compound, space group, case, theory, remark, result
Ga4InP4As, "Cm, #8", -, DFT (PBEsol), -, lowest zone-center optical phonon frequency (negative if imaginary) 63.45 cm-1
Ni3Pt2Co, "Cm, #8", "(010) surface, 6.6 Å slab", HISS, doubtful: it includes the strain energy of another functional's geometry, γ_surf 1.90 J m-2
full-Heusler Co2MnGe, -, "Co-site As, 25% As substitution", PBEsol+DMFT, -, largest local d moment surviving at long times in the paramagnet 3.262 Bohr magnetons; instantaneous d-shell moment (maximum over sites) 3.477 Bohr magnetons
ordered Ga0.5Al0.5P, "C2, #5", "Ga-site In (site 3 of 3), 1 out of 9", r2SCAN+rVV10, -, substitution energy E_sub 0.46 eV
Sc8Te, "P-62m, #189", "(10-10) surface, 14.5 Å slab", r2SCAN+SOC, -, DOS within ~0.2 eV of E_F 1.223 states/eV per atom
La5CS4, -, "(110) film, about 13 Å thick ({210} on the underlying cubic axes), with Gd for the outermost La", DFT (PBEsol), -, nearest-neighbor distance averaged over all atoms 2.696 Å; thickness excluding van der Waals radii 11.44 Å; substituent–host nearest-neighbor distance in the film 2.292 Å
Zn5ZrMg4, "P4/mmm, #123", -, DFT (r2SCAN), -, enthalpy of formation -0.13 eV atom⁻¹
NiAgO2, -, "(100) thin film, approximately 10 Å thick, indexed in the ordered unit cell, with Se on the outermost O sites", hybrid DFT (HSE06), -, computed band gap E_g 0.00 eV
Li10N3Br, "P-6m2, #187", "neutral vacancy on the Li sublattice (12-fold site), 28-atom supercell", DFT (r2SCAN), -, net spin magnetization integrated over the cell 1 Bohr magnetons; largest atomic spin magnetic moment 0.401 Bohr magnetons
LaIrSn3, -, "(100) film, about 10 Å thick (on the ordered crystal's own axes), with Al for the outermost Sn", DFT (PBEsol), -, nearest-neighbor distance averaged over all atoms 2.667 Å; thickness excluding van der Waals radii 7.493 Å; substituent–host nearest-neighbor distance in the film 2.399 Å
RuZr5, "P4/mmm, #123", -, DFT (r2SCAN), -, lattice parameter a 3.262 Å; c-axis length 11.98 Å
Zn2Pt3, "R-3m, #166", "(10-11) surface, 9.7 Å slab", hybrid DFT (HSE06), -, E_vac − E_F 4.82 eV